Simulation summary

Calculations on a ZnGeN₂(010) slab (space group P2₁/c, no. 14) (6.4 Å thick layer) with RPBE yield a valence band maximum below the vacuum level of 5.6 eV. Calculations on a (100)-oriented slab of Ga₂O₃ (thickness ≈ 12 Å) with RPBE yield a valence band maximum below the vacuum level of 7.0 eV.